Calculated properties

optB88-vdW//r²SCAN+rVV10 predicts that the reaction AcOH → OAc* + H* (by O-H scission; AcOH = acetic acid) on amorphous Al₂O₃ with 7.2 OH per 100 Å² of surface (1.11 nm² surface unit cell) (remark: r2SCAN+rVV10 missed its lab check on barriers; one patch of a glass that a learned potential made; the slab has a lower form) has an E_TS − E(separated reactants) of -1.09 eV.
hybrid DFT (HSE06) predicts that interstitial H in amorphous InGaZnO4 of low density (5.53 g/cm³) (168-atom sample no. 8) (remark: a learned potential made the glass; not checked against measurements; the RPA puts such levels lower in energy) has an E_c − E(+1/-1) between the ground-state sites of the two charge states (q = -1: hydride only) of -0.72 eV and a (+1/-1) charge transition level below the conduction band minimum, between the most stable site of each charge state of -0.34 eV.
r²SCAN+rVV10 gives lone Co atom on a substrate-free pristine GaSe single layer (at its adsorption site) a Co Bader charge of 0.31 e, a Hirshfeld spin moment of Co of 1.26 μB, a total spin moment of the cell of 1 μB, a distance of closest approach between Co and Ga atoms of 2.13 angstrom and a distance of closest approach between Co and Se atoms of 2.29 angstrom.
RPBE//rev-vdW-DF2 predicts that the reaction cyclo[CH(CH2CH3)CH2CH2CH2CH2]* → cyclo[C(CH2CH3)CH2CH2CH2CH2]* + H* on Si-terminated IrSi(011) (axes b < a < c) (remark: the reactant is unbound in this method, so this means little) has a forward activation barrier from the adsorbed reactant of 1.55 eV.
r²SCAN with HSE06 band edges gives the Si(O) defect in HfZrO₄ (HZO) (Cmmm) (Wyckoff site 4g with 1 Hf and 2 Zr neighbors at an average distance of 2.10 Å) (remark: an unsure finite-size correction) a ZPL (e⁻ capture at q = +5) of 2.82 eV, a Franck-Condon shift d_FC for capture of an electron by a center of charge +5 of 1.87 eV and a PL band width W(300 K) for electron capture by the +5 state of 0.77 eV.
DFT (r2SCAN) predicts that wurtzite AlN with Y on 33.3% of the cation sites ((0001) film at +2% biaxial strain, one quasi-random Al32Y16N48 cell) (remark: the same calculation in r2SCAN+rVV10 missed its lab check) has an in-plane optical dielectric constant (perpendicular to c) of 5.17 and a high-frequency relative permittivity ε_∞ along c of 5.25.
rev-vdW-DF2 predicts that a single Li atom adsorbed on a suspended 2H-MoTe₂ monolayer has a q at E_F = E_VBM + E_g/2 of 1 e.
CCSD(T)//ωB97X-D3(BJ) gives the gas-phase dissociative ionization e⁻ + IrMe(CO) → IrMe⁺ + CO + 2 e⁻ (remark: not checked against measurements; a large triples correction; includes a large, rough spin-orbit shift) an E_th (thermochemical, 0 K) of 10.56 eV.
hybrid DFT (HSE06) gives the Naᵢ-Pt(Si) complex in c-silicon (spin-polarized, total moment 1 μB at charge state +2 and 0 μB at charge state +1) (remark: the spin is unsure; the pair isn't bound at some charges; one charge would lose its carrier to a band) a (2+/+) charge transition level above the VBM of 0.00 eV and a (2+/+) charge transition level below the CBM of 1.14 eV.
DFT (r2SCAN) gives an N atom (bonded to 5 Ti at 2.04 to 2.17 Å; 4.0 Å from the defect's centre; in the electrode's outer plane) at La on Al's site (3.6 Å into the amorphous Al2O3 from the electrode's outer plane) in a stack of amorphous Al₂O₃ capacitor with TiN(001) electrodes and 5.2 excess O atoms per nm² (remark: one small model of the interface; the stack has a lower, rebuilt form; includes a wider rearrangement of the stack; atoms move off their sites) a Bader partial charge q of nitrogen (ground state) of -1.67 e.
ωB97M-V/C-PCM//B3LYP-D4 predicts that the aqueous cleavage of the V-O bond of VO(OH)2-OVO(OH)2 (a cluster model of V2O5) by HCl (3 further explicit waters, etchant at 1 mol/L, its parts already together, an alternative to the lowest path found, a path on which the metal first binds the new group) (remark: this method missed its lab check; the metal has fewer neighbors than in many solids, so may react far more easily than its film; the metal may hold too few waters; ωB97M-V's barriers on metals are below measured ones; forms with a further bridge, which can be much lower, were left out) has a Gibbs free energy of activation ΔG‡ at 25 °C for the greatest climb from the reactants or any previously reached minimum of 97.8 kJ mol⁻¹.
ωB97M-V//ωB97X-D3(BJ) predicts that gaseous MoF2Cl2 (name: dichlorodifluoromolybdenum) (remark: the singlet is spin-contaminated, so the true gap is probably about twice this) has an E_el(S = 0) − E_el(S = 1) of 0.33 eV.
ωB97M-V//ωB97X-D3(BJ) predicts that the Br⁻ + ReO₂⁺ ion-pair channel of gas-phase ReO₂Br under electron impact (remark: not checked against measurements; a ground state's spin is unsure) has an E_th (thermochemical, 0 K) of 10.18 eV.
r²SCAN-D4//ωB97X-D3(BJ) predicts that Br atom loss from gaseous BBrI to form BI (remark: not checked against measurements) has a 0 K bond dissociation energy of 3.36 eV.
r²SCAN+rVV10 predicts that layered hexagonal (held flat) AlN with Ca on 18.8% of the cation sites and compensating vacancies on 6.25% of the N sites (stress-free, one quasi-random Al39Ca9N45 cell) has an ECN(Al) of 4.0, an average length of bonds to Al of 1.930 angstrom, an ECN(Ca) of 3.9, an average length of bonds to Ca of 2.253 angstrom, an ECN(N) of 3.8 and an average length of bonds to N of 1.943 angstrom.
r²SCAN+rVV10 predicts that a W atom (in Cl3W; bonded to 3 Cl, and to 4 Ru of the surface) of the adsorbed product of the step WCl4* → WCl3* + Cl* (earlier: WCl5 dissociates at its bond to Cl) on bare (0001)-oriented ruthenium surface (at a coverage of 0.99/nm²) (remark: the product may have lower forms) has a shortest W–Cl bond of 2.32 angstrom, a W-Cl bond length (max) of 2.57 angstrom, a distance from W to the nearest surface Ru atom of 2.32 angstrom, a longest W–Ru bond length to the surface of 3.02 angstrom and a z − z(top heavy atom of the adsorbate-free surface) of 1.9 angstrom.
r²SCAN+rVV10//rev-vdW-DF2 gives c-[CCH(O)CHCHCHCH]* + O* → c-[CCH(O)CCHCHCH]* + OH* on Mo(111) (remark: the same calculation in rev-vdW-DF2 missed its lab check) an E_a relative to separately adsorbed reactants of 1.66 eV.
r²SCAN on PBEsol geometries predicts that anti-site disordering in Mo₃Al (Pm-3n) (long-range atomic order 0.89, ordered limit 1, random limit 0) has an estimated relative weight of Al states in the Fermi-level PDOS of 1 % and an estimated relative weight of Mo states in the Fermi-level PDOS of 99 %.
r²SCAN+rVV10 gives V- and N-doped o-HfO₂ (Pca2₁), V on 3.12% of cation sites and N on 1.56% of anion sites (zero pressure, one Hf₃₁VO₆₃N SQS) (remark: not checked against measurements) a B_H of 205 GPa and a Hill shear modulus, G_H of 114 GPa.
PBEsol on HSE06 geometries predicts that the Hᵢ-C(O) complex in monoclinic hafnium oxide (P2₁/c) (0 charge state, spin-1/2, at the O site with 3 Hf neighbors at an average distance of 2.08 Å, near-C1 symmetry) (remark: this charge is never the stable one) has a total carbon spin population of 0.63 electrons, a total hydrogen spin population of 0.06 electrons, a total hafnium spin population of 0.09 electrons and a total oxygen spin population of 0.22 electrons.
DFT (r2SCAN) predicts that an O atom (bonded to 4 Zn; 3.76 Å from the defect) at interstitial H (charge -1; as a hydroxyl; nearest metals Zn at 2.2 Å, Zn at 2.3 Å, Zn at 2.4 Å, Zn at 2.6 Å and In at 2.8 Å) in amorphous ternary oxide containing indium and zinc in a mole ratio of 1 to 3 (remark: such values missed their lab check; a learned potential made the glass; it may ionize in a larger cell; metals trap two of the electrons, and in HSE06 such forms are almost never as stable as charge +1) has a ¹⁷O QCC (C_Q) of 2.24 MHz and a quadrupole asymmetry parameter η of 0.45.
r²SCAN ΔSCF on r²SCAN+rVV10 geometries gives a Hf atom (in a molecule with no bond to the surface; bonded to 2 Cl and 10 C) of intact adsorbed HfCp2Cl2 on a-SiO₂ functionalized with OH at 4.1 groups/nm² (at a coverage of 0.69/nm²) (remark: its lab check passed, but had no case like this; one small patch, and a learned potential made the glass; the surface is metastable, as it has a lower form; its calibration, in a metal, may not carry over; less sure for a transition metal in a compound) a Hf 4f7/2 binding energy (referenced to the vacuum level of the adsorbate-free surface, calibrated to one measured line) of 21.96 eV.
CCSD(T)//PBE0-D3(BJ) predicts that the gas-phase reaction GaH3(CO) → GaH3 + CO has a reaction enthalpy for bond cleavage at 298 K of 29.4 kJ mol⁻¹.
r²SCAN+rVV10//rev-vdW-DF2 gives the formation of WO* and (CH₃)₃CN* from WO((CH₃)₃CN)* on the (110)-oriented W surface (remark: this method puts whole depositions too far uphill) a reaction energy relative to isolated adsorbed species, without coadsorbate interactions of -0.03 eV.